DFT results

| compound | symmetry | system | theory | Seebeck coefficient at 600 K (doping 1e+18 per cm³) [μV/K] | Seebeck coefficient at 600 K (doping 1e+19 per cm³) [μV/K] | Seebeck coefficient at 600 K (doping 1e+20 per cm³) [μV/K] | Seebeck coefficient at 600 K (doping 1e+21 per cm³) [μV/K] |
|---|---|---|---|---|---|---|---|
| monoclinic SrInF5 | C2/c | p-type carriers | HSE06 with spin–orbit coupling | 780 | 582 | 384 | 186 |
| Ca2(C2O4)Cl2·2H2O | C2/m | holes | HSE06 with spin–orbit coupling | 803 | 604 | 406 | 204 |